| compound | symmetry | system | theory | isotropic ¹¹B hyperfine coupling a [MHz] | axial ¹¹B hyperfine coupling b (A∥ = a + 2b) [MHz] | quadrupole coupling eQVzz/h of ¹¹B [MHz] | net spin on the atom (in its Voronoi cell) [electrons] |
|---|---|---|---|---|---|---|---|
| h-BN | - | defect pair of nitrogen-site carbon and nitrogen-site carbon (CN–CN), at the measured lattice, charge +1, spin 1/2, about C2v symmetry, nucleus: B with 2 N at 1.42 to 1.44 Å and 1 C at 1.54 Å, 1.54 Å from the atom with the most spin, mean of 2 alike | DD-PBE0 on HSE06 geometries | -11.9 | 0.65 | 4.13 | 0.006 |
| MgO | Fm-3m | B on Mg's site next to B on Mg's site, charge -1, spin 1/2, about C2v symmetry, nucleus: B with 2 O at 1.44 to 1.50 Å, 1 B at 1.55 Å and 1 Mg at 2.39 Å, part of the defect and with the most spin, mean of 2 alike | PBEsol on HSE06 geometries | -0.26 | 25.2 | -2.41 | 0.301 |